| Formula | Symmetry | Case | Method | Remark | Result |
|---|---|---|---|---|---|
| β-Ga2O3 | - | beryllium at the gallium position, Ga_tet site, -1 charge state, n_def = 1×10²⁰ cm⁻³, scattering by free carriers not included | r2SCAN + T-matrix and Boltzmann transport | this method missed its lab check on dopants that give free carriers; the defect's scattering is probably a little low; the change in the bonds probably reaches beyond the atoms calculated | average rate of phonon scattering by defects at 1.5 THz from bond-stiffness changes alone 0.37 ns⁻¹; average rate of phonon scattering by defects at 2 THz from bond-stiffness changes alone 1.8 ns⁻¹; average rate of phonon scattering by defects at 3 THz from bond-stiffness changes alone 17 ns⁻¹; average rate of phonon scattering by defects at 4 THz from bond-stiffness changes alone 47 ns⁻¹; average rate of phonon scattering by defects at 6 THz from bond-stiffness changes alone 44 ns⁻¹ |
| zincblende Ge0.5Si0.5 | - | lithium interstitial, modeled as ordered, q = +1 defects at 1E20/cm³, no phonon scattering by electrons or holes | r2SCAN + T-matrix and Boltzmann transport | this method missed its lab check on dopants that give free carriers; the real, disordered material conducts heat much less well | average rate of phonon scattering by defects at 0.5 THz from bond-stiffness changes alone 0.00069 ns⁻¹; average rate of phonon scattering by defects at 1 THz from bond-stiffness changes alone 0.013 ns⁻¹; average rate of phonon scattering by defects at 1.5 THz from bond-stiffness changes alone 0.081 ns⁻¹; average rate of phonon scattering by defects at 2 THz from bond-stiffness changes alone 0.40 ns⁻¹; average rate of phonon scattering by defects at 3 THz from bond-stiffness changes alone 11 ns⁻¹; average rate of phonon scattering by defects at 4 THz from bond-stiffness changes alone 27 ns⁻¹ |
| wurtzite AlN | - | iron interstitial, charge state +1, 3 unpaired electrons, free-carrier scattering neglected, defect concentration 1 × 10²⁰ cm⁻³ | HSE06 (partly with r2SCAN force constants) + T-matrix and Boltzmann transport | the same calculation in r2SCAN missed its lab check on dopants that give free carriers; the defect's scattering is probably a little low; leaves out scattering by the defect's spin or reorientation | average rate of phonon scattering by defects at 2 THz from bond-stiffness changes alone 0.16 ns⁻¹; average rate of phonon scattering by defects at 3 THz from bond-stiffness changes alone 0.95 ns⁻¹; average rate of phonon scattering by defects at 4 THz from bond-stiffness changes alone 3.6 ns⁻¹; average rate of phonon scattering by defects at 6 THz from bond-stiffness changes alone 45 ns⁻¹; average rate of phonon scattering by defects at 8 THz from bond-stiffness changes alone 100 ns⁻¹; average rate of phonon scattering by defects at 12 THz from bond-stiffness changes alone 140 ns⁻¹ |
| GaInO4Zn | R3m | magnesium at the gallium position, modeled as ordered, q = -1 defects at 1E20/cm³, no phonon scattering by electrons or holes | r2SCAN + T-matrix and Boltzmann transport | this method missed its lab check on dopants that give free carriers; the defect's scattering is probably a little low; the real, disordered material conducts heat much less well | average rate of phonon scattering by defects at 0.5 THz from bond-stiffness changes alone 0.0033 ns⁻¹; average rate of phonon scattering by defects at 1 THz from bond-stiffness changes alone 0.046 ns⁻¹; average rate of phonon scattering by defects at 1.5 THz from bond-stiffness changes alone 0.20 ns⁻¹; average rate of phonon scattering by defects at 2 THz from bond-stiffness changes alone 0.75 ns⁻¹; average rate of phonon scattering by defects at 3 THz from bond-stiffness changes alone 15 ns⁻¹; average rate of phonon scattering by defects at 4 THz from bond-stiffness changes alone 9.4 ns⁻¹ |
| alpha-Al2O3 | R-3c | phosphorus at the aluminum position, charge q = 0, n_def = 1×10²⁰ cm⁻³ | r2SCAN + T-matrix and Boltzmann transport | this method missed its lab check | average rate of phonon scattering by defects at 2 THz from bond-stiffness changes alone 0.55 ns⁻¹; average rate of phonon scattering by defects at 3 THz from bond-stiffness changes alone 3.2 ns⁻¹; average rate of phonon scattering by defects at 4 THz from bond-stiffness changes alone 13 ns⁻¹; average rate of phonon scattering by defects at 6 THz from bond-stiffness changes alone 160 ns⁻¹; average rate of phonon scattering by defects at 8 THz from bond-stiffness changes alone 160 ns⁻¹; average rate of phonon scattering by defects at 12 THz from bond-stiffness changes alone 140 ns⁻¹ |
| 3C-SiC | F-43m | Ta on C's site, charge +3, Ta relaxed off the site, like an interstitial beside a vacancy, no free-carrier scattering, 1e20 defects/cm³ | r2SCAN + T-matrix and Boltzmann transport | this method missed its lab check on dopants that give free carriers; the defect's scattering is probably a little low | average rate of phonon scattering by defects at 2 THz from bond-stiffness changes alone 0.65 ns⁻¹; average rate of phonon scattering by defects at 3 THz from bond-stiffness changes alone 4.1 ns⁻¹; average rate of phonon scattering by defects at 4 THz from bond-stiffness changes alone 19 ns⁻¹; average rate of phonon scattering by defects at 6 THz from bond-stiffness changes alone 320 ns⁻¹; average rate of phonon scattering by defects at 8 THz from bond-stiffness changes alone 210 ns⁻¹; average rate of phonon scattering by defects at 12 THz from bond-stiffness changes alone 220 ns⁻¹ |
| beta-Si3N4 | P63/m | Mg on Si's site, charge -2, no free-carrier scattering, 1e20 defects/cm³ | HSE06 (partly with r2SCAN force constants) + T-matrix and Boltzmann transport | the same calculation in r2SCAN missed its lab check on dopants that give free carriers; the defect's scattering is probably a little low; this method makes the pure crystal's conductivity far too high | average rate of phonon scattering by defects at 2 THz from bond-stiffness changes alone 0.68 ns⁻¹; average rate of phonon scattering by defects at 3 THz from bond-stiffness changes alone 9.5 ns⁻¹; average rate of phonon scattering by defects at 4 THz from bond-stiffness changes alone 16 ns⁻¹; average rate of phonon scattering by defects at 6 THz from bond-stiffness changes alone 160 ns⁻¹; average rate of phonon scattering by defects at 8 THz from bond-stiffness changes alone 170 ns⁻¹; average rate of phonon scattering by defects at 12 THz from bond-stiffness changes alone 120 ns⁻¹ |
| c-BP | - | arsenic at the boron position, +2 charge state, 1 × 10²⁰ defects per cm³, excluding phonon scattering by free carriers | PBEsol (partly with r2SCAN force constants) + T-matrix and Boltzmann transport | the same calculation in r2SCAN missed its lab check on dopants that give free carriers; from a small supercell, whose images affect the defect strongly | average rate of phonon scattering by defects at 1.5 THz from bond-stiffness changes alone 0.013 ns⁻¹; average rate of phonon scattering by defects at 2 THz from bond-stiffness changes alone 0.045 ns⁻¹; average rate of phonon scattering by defects at 3 THz from bond-stiffness changes alone 0.27 ns⁻¹; average rate of phonon scattering by defects at 4 THz from bond-stiffness changes alone 1.1 ns⁻¹; average rate of phonon scattering by defects at 6 THz from bond-stiffness changes alone 19 ns⁻¹; average rate of phonon scattering by defects at 8 THz from bond-stiffness changes alone 72 ns⁻¹ |
| α-BeO | - | phosphorus at the oxygen position, -1 charge state, 1 × 10²⁰ defects per cm³, excluding phonon scattering by free carriers | r2SCAN + T-matrix and Boltzmann transport | this method missed its lab check on dopants that give free carriers; the defect's scattering is probably a little low; the change in the bonds probably reaches beyond the atoms calculated | average rate of phonon scattering by defects at 3 THz from bond-stiffness changes alone 0.63 ns⁻¹; average rate of phonon scattering by defects at 4 THz from bond-stiffness changes alone 2.3 ns⁻¹; average rate of phonon scattering by defects at 6 THz from bond-stiffness changes alone 16 ns⁻¹; average rate of phonon scattering by defects at 8 THz from bond-stiffness changes alone 93 ns⁻¹; average rate of phonon scattering by defects at 12 THz from bond-stiffness changes alone 110 ns⁻¹; average rate of phonon scattering by defects at 16 THz from bond-stiffness changes alone 100 ns⁻¹ |
| C | Fd-3m | Co on C's site, charge +1, no free-carrier scattering, 1e20 defects/cm³ | HSE06 (partly with r2SCAN force constants) + T-matrix and Boltzmann transport | the same calculation in r2SCAN missed its lab check on dopants that give free carriers; from a small supercell, whose images affect the defect strongly | average rate of phonon scattering by defects at 4 THz from bond-stiffness changes alone 0.15 ns⁻¹; average rate of phonon scattering by defects at 6 THz from bond-stiffness changes alone 0.80 ns⁻¹; average rate of phonon scattering by defects at 8 THz from bond-stiffness changes alone 2.8 ns⁻¹; average rate of phonon scattering by defects at 12 THz from bond-stiffness changes alone 43 ns⁻¹; average rate of phonon scattering by defects at 16 THz from bond-stiffness changes alone 150 ns⁻¹; average rate of phonon scattering by defects at 24 THz from bond-stiffness changes alone 95 ns⁻¹ |
| c-In2O3 | - | lanthanum at the indium position, C2 site of the In sublattice, no net charge, 1x10^20 defects per cm^3 | HSE06 (partly with r2SCAN force constants) + T-matrix and Boltzmann transport | the same calculation in r2SCAN missed its lab check | average rate of phonon scattering by defects at 0.5 THz from bond-stiffness changes alone 0.017 ns⁻¹; average rate of phonon scattering by defects at 1 THz from bond-stiffness changes alone 0.27 ns⁻¹; average rate of phonon scattering by defects at 1.5 THz from bond-stiffness changes alone 1.8 ns⁻¹; average rate of phonon scattering by defects at 2 THz from bond-stiffness changes alone 11 ns⁻¹; average rate of phonon scattering by defects at 3 THz from bond-stiffness changes alone 39 ns⁻¹; average rate of phonon scattering by defects at 4 THz from bond-stiffness changes alone 27 ns⁻¹ |
| zincblende AsGa | - | iodine at the arsenic position, +2 charge state, 1 × 10²⁰ defects per cm³, excluding phonon scattering by free carriers | PBEsol (partly with r2SCAN force constants) + T-matrix and Boltzmann transport | the same calculation in r2SCAN missed its lab check on dopants that give free carriers; the defect's scattering is probably a little low | average rate of phonon scattering by defects at 0.5 THz from bond-stiffness changes alone 0.054 ns⁻¹; average rate of phonon scattering by defects at 1 THz from bond-stiffness changes alone 1.2 ns⁻¹; average rate of phonon scattering by defects at 1.5 THz from bond-stiffness changes alone 19 ns⁻¹; average rate of phonon scattering by defects at 2 THz from bond-stiffness changes alone 46 ns⁻¹; average rate of phonon scattering by defects at 3 THz from bond-stiffness changes alone 28 ns⁻¹; average rate of phonon scattering by defects at 4 THz from bond-stiffness changes alone 190 ns⁻¹ |
| rocksalt MgO | - | phosphorus at the oxygen position, -1 charge state, 1 × 10²⁰ defects per cm³, excluding phonon scattering by free carriers | PBEsol (partly with r2SCAN force constants) + T-matrix and Boltzmann transport | the same calculation in r2SCAN missed its lab check on dopants that give free carriers; the defect's scattering is probably a little low | average rate of phonon scattering by defects at 2 THz from bond-stiffness changes alone 0.32 ns⁻¹; average rate of phonon scattering by defects at 3 THz from bond-stiffness changes alone 2.3 ns⁻¹; average rate of phonon scattering by defects at 4 THz from bond-stiffness changes alone 13 ns⁻¹; average rate of phonon scattering by defects at 6 THz from bond-stiffness changes alone 340 ns⁻¹; average rate of phonon scattering by defects at 8 THz from bond-stiffness changes alone 170 ns⁻¹; average rate of phonon scattering by defects at 12 THz from bond-stiffness changes alone 260 ns⁻¹ |
| monoclinic HfO2 | P21/c | yttrium at the hafnium position, -1 charge state, 1 × 10²⁰ defects per cm³, excluding phonon scattering by free carriers | HSE06 (partly with r2SCAN force constants) + T-matrix and Boltzmann transport | the same calculation in r2SCAN missed its lab check on dopants that give free carriers; the defect's scattering is probably a little low; the host's anharmonic force constants fit less well than usual | average rate of phonon scattering by defects at 1.5 THz from bond-stiffness changes alone 0.53 ns⁻¹; average rate of phonon scattering by defects at 2 THz from bond-stiffness changes alone 1.7 ns⁻¹; average rate of phonon scattering by defects at 3 THz from bond-stiffness changes alone 8.7 ns⁻¹; average rate of phonon scattering by defects at 4 THz from bond-stiffness changes alone 20 ns⁻¹; average rate of phonon scattering by defects at 6 THz from bond-stiffness changes alone 27 ns⁻¹; average rate of phonon scattering by defects at 8 THz from bond-stiffness changes alone 56 ns⁻¹ |
| wurtzite OZn | P63mc | tantalum at the zinc position, +3 charge state, 1 × 10²⁰ defects per cm³, excluding phonon scattering by free carriers | r2SCAN + T-matrix and Boltzmann transport | this method missed its lab check on dopants that give free carriers; the defect's scattering is probably a little low; the longest shear waves are probably too slow | average rate of phonon scattering by defects at 0.5 THz from bond-stiffness changes alone 1.7 ns⁻¹; average rate of phonon scattering by defects at 1 THz from bond-stiffness changes alone 23 ns⁻¹ |
| cubic AsB | - | nitrogen interstitial, -1 charge state, 1 × 10²⁰ defects per cm³, excluding phonon scattering by free carriers | r2SCAN + T-matrix and Boltzmann transport | this method missed its lab check on dopants that give free carriers; rough, as an atom is too loosely held to be harmonic | average rate of phonon scattering by defects at 1.5 THz from bond-stiffness changes alone 0.089 ns⁻¹; average rate of phonon scattering by defects at 2 THz from bond-stiffness changes alone 0.67 ns⁻¹; average rate of phonon scattering by defects at 3 THz from bond-stiffness changes alone 37 ns⁻¹; average rate of phonon scattering by defects at 4 THz from bond-stiffness changes alone 30 ns⁻¹; average rate of phonon scattering by defects at 6 THz from bond-stiffness changes alone 43 ns⁻¹; average rate of phonon scattering by defects at 8 THz from bond-stiffness changes alone 32 ns⁻¹ |
| cassiterite (O2Sn) | - | zinc at the tin position, -2 charge state, 1 × 10²⁰ defects per cm³, excluding phonon scattering by free carriers | PBEsol (partly with r2SCAN force constants) + T-matrix and Boltzmann transport | the same calculation in r2SCAN missed its lab check on dopants that give free carriers; the defect's scattering is probably a little low; the change in the bonds probably reaches beyond the atoms calculated | average rate of phonon scattering by defects at 1.5 THz from bond-stiffness changes alone 0.93 ns⁻¹; average rate of phonon scattering by defects at 2 THz from bond-stiffness changes alone 4.8 ns⁻¹; average rate of phonon scattering by defects at 3 THz from bond-stiffness changes alone 61 ns⁻¹; average rate of phonon scattering by defects at 4 THz from bond-stiffness changes alone 68 ns⁻¹; average rate of phonon scattering by defects at 6 THz from bond-stiffness changes alone 98 ns⁻¹; average rate of phonon scattering by defects at 8 THz from bond-stiffness changes alone 76 ns⁻¹ |
| c-Si | - | platinum interstitial, charge q = 0, n_def = 1×10²⁰ cm⁻³ | HSE06 (partly with r2SCAN force constants) + T-matrix and Boltzmann transport | the same calculation in r2SCAN missed its lab check; from a small supercell, whose images affect the defect strongly; rough, as an atom is too loosely held to be harmonic | average rate of phonon scattering by defects at 1 THz from bond-stiffness changes alone 0.031 ns⁻¹; average rate of phonon scattering by defects at 1.5 THz from bond-stiffness changes alone 0.20 ns⁻¹; average rate of phonon scattering by defects at 2 THz from bond-stiffness changes alone 2.1 ns⁻¹; average rate of phonon scattering by defects at 3 THz from bond-stiffness changes alone 22 ns⁻¹; average rate of phonon scattering by defects at 4 THz from bond-stiffness changes alone 90 ns⁻¹; average rate of phonon scattering by defects at 6 THz from bond-stiffness changes alone 170 ns⁻¹ |
| wurtzite GaN | P63mc | W on Ga's site, charge +3, no free-carrier scattering, 1e20 defects/cm³ | r2SCAN + T-matrix and Boltzmann transport | this method missed its lab check on dopants that give free carriers; the defect's scattering is probably a little low | average rate of phonon scattering by defects at 1 THz from bond-stiffness changes alone 0.056 ns⁻¹; average rate of phonon scattering by defects at 1.5 THz from bond-stiffness changes alone 0.30 ns⁻¹; average rate of phonon scattering by defects at 2 THz from bond-stiffness changes alone 1.0 ns⁻¹; average rate of phonon scattering by defects at 3 THz from bond-stiffness changes alone 6.3 ns⁻¹; average rate of phonon scattering by defects at 4 THz from bond-stiffness changes alone 33 ns⁻¹; average rate of phonon scattering by defects at 6 THz from bond-stiffness changes alone 84 ns⁻¹ |
| B3 AlAs | - | copper interstitial, +1 charge state, 1 × 10²⁰ defects per cm³, excluding phonon scattering by free carriers | r2SCAN + T-matrix and Boltzmann transport | this method missed its lab check on dopants that give free carriers; the defect's scattering is probably a little low | average rate of phonon scattering by defects at 0.5 THz from bond-stiffness changes alone 0.0037 ns⁻¹; average rate of phonon scattering by defects at 1 THz from bond-stiffness changes alone 0.078 ns⁻¹; average rate of phonon scattering by defects at 1.5 THz from bond-stiffness changes alone 0.71 ns⁻¹; average rate of phonon scattering by defects at 2 THz from bond-stiffness changes alone 10 ns⁻¹; average rate of phonon scattering by defects at 3 THz from bond-stiffness changes alone 55 ns⁻¹; average rate of phonon scattering by defects at 4 THz from bond-stiffness changes alone 33 ns⁻¹ |
| zinc-blende GaP | F-43m | Al on Ga's site, neutral, 1e20 defects/cm³ | HSE06 (partly with r2SCAN force constants) + T-matrix and Boltzmann transport | the same calculation in r2SCAN missed its lab check | average rate of phonon scattering by defects at 0.5 THz from bond-stiffness changes alone 9.7e-05 ns⁻¹; average rate of phonon scattering by defects at 1 THz from bond-stiffness changes alone 0.0019 ns⁻¹; average rate of phonon scattering by defects at 1.5 THz from bond-stiffness changes alone 0.012 ns⁻¹; average rate of phonon scattering by defects at 2 THz from bond-stiffness changes alone 0.056 ns⁻¹; average rate of phonon scattering by defects at 3 THz from bond-stiffness changes alone 0.99 ns⁻¹ |
| zincblende InP | - | oxygen interstitial, charge q = 0, n_def = 1×10²⁰ cm⁻³ | HSE06 (partly with r2SCAN force constants) + T-matrix and Boltzmann transport | the same calculation in r2SCAN missed its lab check; rough, as an atom is too loosely held to be harmonic | average rate of phonon scattering by defects at 0.5 THz from bond-stiffness changes alone 0.036 ns⁻¹; average rate of phonon scattering by defects at 1 THz from bond-stiffness changes alone 11 ns⁻¹; average rate of phonon scattering by defects at 1.5 THz from bond-stiffness changes alone 23 ns⁻¹; average rate of phonon scattering by defects at 2 THz from bond-stiffness changes alone 46 ns⁻¹; average rate of phonon scattering by defects at 3 THz from bond-stiffness changes alone 35 ns⁻¹ |
| zinc-blende InAs | F-43m | Sn on As's site, charge -1, no free-carrier scattering, 1e20 defects/cm³ | PBEsol (partly with r2SCAN force constants) + T-matrix and Boltzmann transport | the same calculation in r2SCAN missed its lab check on dopants that give free carriers; the defect's scattering is probably a little low; the host's gap nearly or wholly closes in this functional | average rate of phonon scattering by defects at 0.5 THz from bond-stiffness changes alone 0.061 ns⁻¹; average rate of phonon scattering by defects at 1 THz from bond-stiffness changes alone 3.4 ns⁻¹; average rate of phonon scattering by defects at 1.5 THz from bond-stiffness changes alone 51 ns⁻¹; average rate of phonon scattering by defects at 2 THz from bond-stiffness changes alone 39 ns⁻¹ |
| BN | F-43m | hydrogen interstitial, -1 charge state, 1 × 10²⁰ defects per cm³, excluding phonon scattering by free carriers | HSE06 (partly with r2SCAN force constants) + T-matrix and Boltzmann transport | the same calculation in r2SCAN missed its lab check on dopants that give free carriers; the defect's scattering is probably a little low | average rate of phonon scattering by defects at 3 THz from bond-stiffness changes alone 0.15 ns⁻¹; average rate of phonon scattering by defects at 4 THz from bond-stiffness changes alone 0.51 ns⁻¹; average rate of phonon scattering by defects at 6 THz from bond-stiffness changes alone 3.5 ns⁻¹; average rate of phonon scattering by defects at 8 THz from bond-stiffness changes alone 21 ns⁻¹; average rate of phonon scattering by defects at 12 THz from bond-stiffness changes alone 170 ns⁻¹; average rate of phonon scattering by defects at 16 THz from bond-stiffness changes alone 100 ns⁻¹ |